Q: What does PET-OMat-S (machine-learned potential) give for stannite copper manganese tin sulfide (+1.5% (110) biaxial strain)?
A: The atomic volume is 21 Å³/atom.

Task: estimate the PBEsol result for Tl<sub>4</sub>As<sub>3</sub>Bi in P-43m, No. 215.
Answer: atomic volume 33 Å³/atom